reaction Ti(N(CH3)2)2Cl2* → Ti(CH3NCH2)(N(CH3)2)Cl2* + H* on Al-terminated Al3Ti(110) by r²SCAN+rVV10//rev-vdW-DF2 (remark: the same calculation in rev-vdW-DF2 missed its lab check) → barrier height from the adsorbed reactant to the transition state 1.68 eV, saddle-point energy with respect to the gaseous reactant -0.63 eV
SiO2 film on the Si(001) substrate in model 3, Si atom (bonded to 3 O at 1.61 to 1.64 Å and 1 Si at 2.40 Å; 1.2 Å from the defect's centre; 3.3 Å into the amorphous SiO2 from the interface) at an O vacancy (charge 0; 2.7 Å into the amorphous SiO2 from the interface) in a stack by HSE06 ΔSCF (remark: atoms' shifts narrowly missed their lab check; one small model of the interface; the frozen core made Si's shifts 12% too large in test molecules; includes this model's interface dipole) → binding-energy shift of the Si 2p photoemission line from its mean position in the defect-free Si interior 3.11 eV
amorphous WO3 with 4.1 OH per nm² (a model of tungsten's native oxide), reaction O-H* + Ru(tmm)(CO)3 → O-Ru(CO)3(tmm·H)* (Ru(tmm)(CO)3 = tricarbonyl(trimethylenemethane)ruthenium) at a full inhibitor layer of trimethoxy(propyl)silane (bound by Si(nPr)(OMe)3 + H* → SiC5H13O2* + CH4O; 2.0 per nm²), less one molecule per cell,, 1.46 nm² cell by rev-vdW-DF2//r²SCAN+rVV10 (remark: not checked against measurements; one patch of a glass that a learned potential made) → reaction energy before product desorption, relative to the separated reactants -0.35 eV
amorphous phase of In-Ga-Zn-O with 5:1:6 cation stoichiometry, In atom (neighbours O at 2.11, 2.15, 2.16, 2.17, 2.25 and 2.29 Å; nearest metal Zn at 2.95 Å), quenched, defect-free, sample ID 2 by r²SCAN ΔSCF (remark: not checked against measurements; a learned potential made the glass) → EB(In 3d) − ⟨EB(In 3d, defect-free film)⟩ -0.06 eV
silicon carbide (SiC) (space group F-43m), (111) CTB, rotation twin, 2% biaxial tensile strain in the plane by LDA on r²SCAN geometries → −eΔφ across the fault, going toward the cation face (φ = electrostatic potential) 0.140 eV
non-crystalline TiO2 with 4.1 surface OH groups per square nanometer, bis(ethylcyclopentadienyl)ruthenium adsorbed on a full inhibitor layer of butanethiol (bound by BuSH + OH* → C4H9S* + H2O; 2.7 per nm²), less one molecule per cell,, simulation cell cross-section 1.46 nm² by transition-state theory on HSE06-D3(BJ)//r²SCAN+rVV10 (remark: not checked against measurements; one patch of a glass that a learned potential made; with estimated vibrations) → Arrhenius parameter Ea of molecular desorption at 250 °C 0.83 eV, log10 of the rate coefficient for molecular desorption in s⁻¹ at 150 °C 8.3, log10 of the rate coefficient for molecular desorption in s⁻¹ at 250 °C 10.2, log10 of the rate coefficient for molecular desorption in s⁻¹ at 350 °C 11.5
bare Co(0001) slab, reaction Hf(NMe2)4 → Hf(NMe2)3* + NMe2* (Hf(NMe2)4 = tetrakis(dimethylamido)hafnium) at a full inhibitor layer of 3-hexyne (bound by hexyne → C6H9* + ½ H2; 3.4 per nm²), less one molecule per cell,, simulation cell cross-section 1.47 nm² by optB88-vdW//r²SCAN+rVV10 (remark: not checked against measurements) → reaction energy before product desorption, relative to the separated reactants 0.51 eV
(Li, Al)-codoped w-ZnO with Li on 16.7% and Al on 16.7% of cation sites, no applied stress, one SQS realization with cell contents Zn32Li8Al8O48 by LDA (remark: not checked against measurements) → thickness-mode electromechanical coupling coefficient kt² 10.4 %
otherwise Cl-terminated Si(001)-(2×1), reaction SiH4(g) → SiH3* + H* (dissociative adsorption) at the two atoms of one dimer (bare Si and bare Si), periodic surface cell, 2.36 nm² by transition-state theory on HSE06-D3(BJ)//r²SCAN+rVV10 with a ωB97M-V cluster correction (remark: r2SCAN+rVV10 missed its lab check on barriers) → log10(rate/s⁻¹) per free site from the gas at 1 Torr, 400 °C 4.0, log10(rate/s⁻¹) per free site from the gas at 1 Torr, 600 °C 3.8, log10(rate/s⁻¹) per free site from the gas at 1 Torr, 800 °C 3.7, log10(rate/s⁻¹) per free site from the gas at 1 Torr, 1000 °C 3.6, log₁₀ of the first-order rate constant for reaction from the adsorbed state, in s⁻¹, at 400 °C 9.6, log₁₀ of the first-order rate constant for reaction from the adsorbed state, in s⁻¹, at 600 °C 10.2
elementary step MoF4* + * → MoF3* + F* on Mo5Si3(110) with Si termination by harmonic transition-state theory on RPBE//rev-vdW-DF2 (remark: the saddle is mainly another motion than the bond's breaking; further bonds break past the saddle) → lg(k_fwd/s⁻¹) at 200 °C 10.4, lg(k_fwd/s⁻¹) at 300 °C 10.7, lg(k_fwd/s⁻¹) at 400 °C 11.0, log10(k_rev/s⁻¹) at 300 °C, per site at unit coverages 3.6
a-HfO2 with an areal fluorine density of 6.7×10¹⁴ cm⁻², reaction Hf* + NH3(g) → Hf(NH3)* at a top Hf atom (originally bonded to 5 F and 1 O), 1.19 nm^2 surface supercell by r²SCAN+rVV10 (remark: not checked against measurements; a state may be metastable; one patch of a glass that a learned potential made; the surface is metastable, as it has a lower form) → ligand-uptake reaction energy -1.51 eV
cobalt disilicide (CoSi2) (space group Fm-3m), vacancy-mediated migration of Ag, at a Co lattice site with a paired Co vacancy, rich limits bounded by the pure elements or by spontaneously forming vacancies, no competing compounds included by RPBE on r²SCAN geometries (remark: the same calculation in r2SCAN missed its lab check; an upper bound; diffusion in real samples may be far faster) → diffusion activation energy at the equilibrium vacancy concentration under Co-rich conditions 4.02 eV, diffusion activation energy at the equilibrium vacancy concentration under Si-rich conditions 2.78 eV
bond scission of adsorbed Al(CH3)2I that gives Al(CH3)2* and I* on copper (111) by rev-vdW-DF2 (remark: this method puts whole depositions too far uphill) → reaction energy E_rxn, non-interacting separate adsorbates 0.11 eV
homogeneous gas reaction in which IrCl3 oxidatively adds SiH4 to afford IrH(SiH3)Cl3 by PW6B95-D3(BJ)//ωB97X-D3(BJ) (remark: the same calculation in ωB97M-V missed its lab check on activation energies; spin-contaminated; a lower saddle may exist; strong spin-orbit coupling is left out) → enthalpy of the singlet transition state for step 1 of 2 relative to the separated reactants at 298 K 20.3 kJ mol⁻¹
gas-phase electron-impact dissociative ionization CuO2 + e⁻ → O⁺ + CuO + 2e⁻ by ωB97M-V//ωB97X-D3(BJ) (remark: not checked against measurements; unsure, as CCSD(T) disagrees; the double hybrid and the other functionals disagree; a ground state's spin is unsure) → reaction threshold energy from thermochemistry at 0 K 16.32 eV
dissociative electron attachment to gas-phase Sb(CF3)3 producing Sb(CF3)2⁻ and CF3 by ωB97M-V//ωB97X-D3(BJ) (remark: not checked against measurements) → reaction threshold energy from thermochemistry at 0 K -0.11 eV
aqueous [Cd(NO3)2(H2O)4] complex, pentagonal bipyramidal, singlet, ligand bound by 3 O; ligand, in any protonation state: nitrate by ωB97M-V/SMD//B3LYP-D4 with 12 explicit outer waters → total IAO charge on the outer water molecules 0.22 e
dissociation of adsorbed Ti(CH3)Cl3 into Ti(CH3)Cl2* and Cl* on Si-terminated C54 TiSi2(111) by harmonic transition-state theory on RPBE//rev-vdW-DF2 → lg(k_fwd/s⁻¹) at 200 °C 3.6, lg(k_fwd/s⁻¹) at 300 °C 5.2, lg(k_fwd/s⁻¹) at 400 °C 6.4, log10 of the reactive sticking coefficient at 300 °C -14.1
low-density amorphous InGaZnO4 (4.75 g/cm³), O atom (bonded to 1 Ga and 2 Zn; 3.70 Å from the defect) at an O vacancy (charge 0; the missing O was bonded to 1 In and 2 Ga; nearest metals Ga at 1.5 Å, In at 1.9 Å, Ga at 2.7 Å, Zn at 3.2 Å and Zn at 3.3 Å) by LAK on r²SCAN geometries (remark: such values missed their lab check; a learned potential made the glass) → ¹⁷O quadrupolar coupling constant C_Q 4.52 MHz
SiO2(101) (α-cristobalite, 4.9 single SiOH/nm²), inhibitor layer of (dimethylamino)trimethylsilane (bound by SiMe3(NMe2) + H* → SiC3H9* + C2H7N), simulation cell cross-section 1.63 nm² by HSE06-D3(BJ)//r²SCAN+rVV10 (remark: r2SCAN+rVV10 missed its lab check on layers' densities and losses) → saturated surface coverage, with filling stopped when sites run out or the energy gain per further molecule is more than 0.5 eV below that of the first 2.5 molecules per nm²
gallium nitride (GaN) (space group P63mc), deformation-type intrinsic stacking fault (I2) on (0001), 2% in-plane biaxial tension (strain) by HSE06 on r²SCAN geometries → −eΔφ across the fault, going toward the cation face (φ = electrostatic potential) -0.272 eV
O-deficient site (V_O) with added F close to the a-HfO2/a-InGaZnO4 interface, within non-crystalline InGaZnO4, 0.8 Å from interface no. 1 by HSE06 (remark: one site in one model) → M_tot (spin) for charge state +1 0.00 Bohr magnetons, shortest bond distance from the F atom, to a neighbouring Zn, charge state +1 2.004 Å, IAO partial charge on F (charge state +1) -0.60 e
SiH3 on Ir(111) with 7.8 preadsorbed Si atoms per nm², cell cross-section 1.03 nm^2 by rev-vdW-DF2 (remark: this method missed its lab check on clean surfaces) → E_f (vs. SiH4(g), H2(g)) -0.76 eV
transition state in the aqueous cleavage of the Al-N bond of [Al(OH)3-NH2]⁻ (a cluster model of AlN in an alkali) by acid hydrolysis with H3O⁺, 3 further explicit waters, etchant at 1 mol/L, hydrolysis; at this point: Al-N breaks by ωB97M-V/SMD//B3LYP-D4 → Wiberg bond order between the central Al and the leaving N 0.10, IAO charge on the central Al atom 1.52 e, q_IAO(leaving N) -0.84 e